Computed values

Task: estimate the rev-vdW-DF2 result for the band of the wag of NH2 bonded to N and Ru (mixed with the N-N stretch of NH2 bonded to N and Ru; skeletal bend at Ru bonded to two N and two O; one mode per cell) at the reacting site after the step O-Ru(EtCp)* + N2H4 → O-Ru(NHNH2)* + EtCpH (earlier: Ru(EtCp)(dmpd) binds at O-H and loses dmpd as Hdmpd; dmpd = 2,4-dimethylpentadienyl) on (101)-oriented alpha-cristobalite SiO$_2$ with 4.9 Q3 Si-OH surface sites per nm² (1.6 nm² supercell) (remark: not checked against measurements; the product may have lower forms).
Answer: IR intensity per cell from the dynamic dipole normal to the surface 14 km/mol